Computed values

* orthorhombic CaMgS<sub>2</sub> in No. 59: r2SCAN, of the electrons alone, at long wavelengths optical refractive index 2.189, birefringence 0.012
* monoclinic Hf<sub>2</sub>TaO<sub>5</sub>N in No. 14: HSE06, of the electrons alone, at long wavelengths optical refractive index 2.248, birefringence 0.107
* cubic NaSbTe<sub>2</sub> in No. 227: r2SCAN, of the electrons alone, at long wavelengths optical refractive index 3.739, birefringence 0.000
* monoclinic ZnHfTa<sub>2</sub>O<sub>8</sub> in No. 15: r2SCAN, of the electrons alone, at long wavelengths optical refractive index 2.160, birefringence 0.107